Simulation summary

Task: estimate the r²SCAN result for W interface diffusion at the Ru(0001) ∥ TiN(111) CSL interface (N termination) (16:13 coincidence cell, rotation angle 13.9°, TiN strained by 0.3% and 0.3%) (remark: this method missed its lab check; an idealized interface).
Answer: excess energy of W on a substitutional site over the most favorable W configuration there 0.00 eV and ΔE(W_Ru–V_Ru) vs. the lowest-energy W configuration there 0.78 eV

Q: What does r²SCAN give for volume diffusion of W in fcc Rh (remark: this method missed its lab check)?
A: The excess energy of W on a substitutional site over the most favorable W configuration there is 0.00 eV and the ΔE(W_Rh–V_Rh) vs. the lowest-energy W configuration there is 1.73 eV.